Calculations on a near-interfacial O_i defect in the a-HfO<sub>2</sub>/single-layer WS<sub>2</sub> heterostructure (0.1 Å into the monolayer WS2 from interface 1, bonded to 1 S at charge 0, bonded to 1 H + 1 Hf at charge -2) with r²SCAN+rVV10 (remark: one site in one model; a metastable level in HSE06; the same calculation in HSE06 missed its lab check) yield a CTL (0/-1) referenced to the VBM of single-layer WS<sub>2</sub> of 1.58 eV.